Simulation summary

Formula & Case & Theory & Remark & log10 of the reactive sticking probability at 300 °C, assuming no blocking by the layer \\
\hline
MoBr$_{4}$(ads) → MoBr$_{3}$(ads) + Br(ads) on Si-terminated Mo$_{3}$Si(110), CH$_{3}$-precovered at 7.4 nm⁻² & simulation cell of 1.35 nm² in the surface plane & harmonic transition-state theory on rev-vdW-DF2 & this method missed its lab check on clean surfaces' barriers; the layer has a lower arrangement that the search missed; the barrier may be far too high, as the top wasn't joined to the reactant; any barrier to entering the layer is left out; no saddle, as the path falls straight to the products; may be too fast, as any rise to the separated fragments isn't counted & -9.7 \\